{"formula": "gas-phase dissociation SbCl2(NHMe)⁺ → SbCl(NHMe)⁺ + Cl", "xc": "ωB97M-V//ωB97X-D3(BJ)", "remark": "not checked against measurements; the ion is at best metastable", "energy of dissociation at 0 K [eV]": 1.89}
{"formula": "the gas-phase dissociation C6HF5⁺ → C6F5⁺ + H", "case": "parent molecule: pentafluorobenzene", "xc": "ωB97M-V//ωB97X-D3(BJ)", "remark": "not checked against measurements; a ground state's spin is unsure; spin-contaminated", "energy of dissociation at 0 K [eV]": 5.32}
{"formula": "the gas-phase dissociation ZrCl3(NEt2)⁻ → ZrCl3 + NEt2⁻", "xc": "ωB97M-V//ωB97X-D3(BJ)", "remark": "not checked against measurements", "energy of dissociation at 0 K [eV]": 4.29}
{"formula": "the gas-phase dissociation SiMe2(OSiH3)⁻ → SiMe2⁻ + SiH3O", "xc": "ωB97M-V//ωB97X-D3(BJ)", "remark": "not checked against measurements", "energy of dissociation at 0 K [eV]": 5.34}